Calculations on tetragonal B1 Cu1 Gd1 O5 Ra1 (P4bm, #100) with r2SCAN+U yield a NN B–O separation of 1.38 angstrom, a NN Cu–O separation of 1.93 angstrom, a NN Gd–O separation of 2.43 angstrom and a NN Ra–O separation of 2.81 angstrom.

Calculations on orthorhombic In2 K1 Li1 O4 (Cmcm, #63) with r2SCAN yield a NN Li–O separation of 1.87 angstrom, a NN In–O separation of 2.16 angstrom and a NN K–O separation of 2.67 angstrom.